* Ge dangling bond (backed by three Si) with added OH near the interface of SiO2 on relaxed Si0.75Ge0.25(001), located in Si0.75Ge0.25, interface 2 at a distance of 0.6 Å: r2SCAN (remark: one site in one model; one charge is only metastable; a lower structure may be missing; the passivant doesn't stay bonded at the defect; the defect moves or rebonds away from this site; its rebonding leaves an atom further out short of a bond; its depth differs with its charge; the same calculation in HSE06 missed its lab check) transition level above valence band of Si0.75Ge0.25 (0/-1) 1.40 eV, transition level above valence band of Si0.75Ge0.25 (0/-2) 1.04 eV, transition level above valence band of Si0.75Ge0.25 (-1/-2) 0.68 eV